[SCAN] tetragonal K2GeCl6 (No. 87), under +1.5% shear between [100] and [001]: calculated band gap = 2.37 eV
[HSE06] tetragonal ZrRuAuZn (No. 119): calculated band gap = 0.00 eV
[WC] zinc-blende MgSe (F-43m): calculated band gap = 2.50 eV; vs experiment: band gap 4.05 eV (zinc blende, 300 K)
[GW (G0W0@r²SCAN)] rhombohedral MgZn4S3Se2 (No. 160), +3.6% [1-100] uniaxial strain, lateral dimensions fixed: calculated band gap = 2.81 eV